Simulation summary

Compound  Case  Theory  Remark  Result
amorphous Ta2O5  Cu on Ta's site  HSE06  this method missed its lab check; a learned potential made the glass; often inside a band  standard deviation over sites of the vertical level above valence band (charge -3 to -4) 0.35 eV
Si₀.₄₆B₀.₃P₀.₂₄O₁.₉₇ glass  -  r2SCAN+rVV10  a learned potential made the glass  mean Born charge (B) 2.36 e; mean Born charge (O) -1.55 e; mean Born charge (P) 3.42 e; mean Born charge (Si) 3.29 e
Ge₂₅S₃₄Se₃₃Si₈ glass  -  r2SCAN+rVV10  a learned potential made the glass  density 3.21 g/cm³
SiBOxNy glass (Si:B = 79:21, O:N = 60:40)  -  r2SCAN+rVV10  a learned potential made the glass  harmonic heat capacity (500 K) 1.01 J/(g K); harmonic heat capacity (600 K) 1.08 J/(g K)